DFT results

According to RPBE//rev-vdW-DF2, RhCl3* → RhCl2* + Cl* on Al/Rh-terminated RhAl(110) (remark: it probably has a faster way to split) has an activation barrier relative to the adsorbed reactant of 0.05 eV and a saddle-point energy with respect to the gaseous reactant of -2.96 eV. According to r2SCAN, an O atom (bonded to 1 In, 1 Ga and 1 Zn; 3.25 Å from the defect) at an O vacancy (charge 0; the missing O was bonded to 1 In and 2 Zn; nearest metals Zn at 1.9 Å, In at 1.9 Å, Zn at 2.3 Å, Ga at 2.8 Å and Ga at 3.0 Å) in amorphous-phase InGaZnO4 (remark: not checked against measurements; a learned potential made the glass; with the core hole its sign may differ) has an initial-state oxygen 1s core-electron binding energy minus its mean value in the film without defects of 0.05 eV and an initial-state ΔBE(O 1s) vs. the same atom without the defect of 0.02 eV.